* ordered Sn₀.₁₂₅Ge₀.₈₇₅Te (space group #6): hybrid DFT (HSE06) theoretical maximum bandgap in the neighbourhood of the Fermi energy 0.639 eV, theoretical electronic gap between occupied and empty levels 0.639 eV
* ordered TaWSe₂.₅Te₁.₅ (space group #1), neutral V_W center (next to 3 Se and 3 Te), 24-atom cell, from the pure elements: optB88-vdW (remark: doubtful: it includes the strain energy of another functional's geometry) formation energy E_f 1.3 eV